We ran rVV10 on a sheet of AgAuCl4 (C2/c) (1 layer) (remark: doubtful) and found that its harmonic mean of the directional hole effective masses is 2.734 m₀.

When As1 Cs2 Tl1 (Amm2, no. 38) is calculated with r²SCAN, the mean atomic volume is 44.5 Å3/atom.

When Hg1 Mg1 Se3 Te1 Zn2 (P1, no. 1) is calculated with r²SCAN, the E_form is -0.77 eV atom⁻¹.

When Si replacing Ga (next to 1 P and 3 Sb) in As2 Ga8 P3 Sb3 (P3m1, no. 156) (1 out of 24) is calculated with SevenNet-l3i5 (machine-learned potential), the substitutional energy is 0.43 eV.

We ran EAM (force field) on the Co1 Ni2 Pt1(110) surface (P4mm, no. 99) (3.7-Å-thick slab) and found that its surface energy per unit area is 2.33 J/m².

We ran r²SCAN on B20 NiSi (P213) and found that its density of states within about 0.4 eV of the Fermi energy is 0.323 states/eV per atom.

When the (11-20) surface of Ba2PdGe (R3m) (4.5 Å film) is calculated with HSE, the density of states within about 0.2 eV of the Fermi energy is 0.890 states/eV per atom.

When the As6 Ca3 Hf2 Y1(010) surface (C2/m, no. 12) (5.9-Å-thick slab) is calculated with MS0 (remark: doubtful: it includes the strain energy of another functional's geometry), the surface energy per unit area is 1.20 J/m².

When Zr replacing Ta in cubic KTaO3 (1 out of 8) is calculated with r²SCAN, the lattice parameter a is 4.015 Å, the average distance from the dopant site to its 6 nearest neighbors is 2.077 Å and the ΔV_atom/V_atom is 1.858 %.

When Ir3 Ru1 (P4/mmm, no. 123) is calculated with AM05, the density of states within about 0.4 eV of the Fermi energy is 0.926 states/eV per atom.

When Cr substituting for V in VPt3 (Pm-3m) (1 in 8) is calculated with r²SCAN, the substitutional energy is 0.57 eV.

When Cs substituting for Ba in scheelite-type BaWO4 (I41/a) (1 in 4) is calculated with GGA-PBEsol, the total magnetic moment per cell is 1 μB and the largest on-site spin moment is 0.087 μB.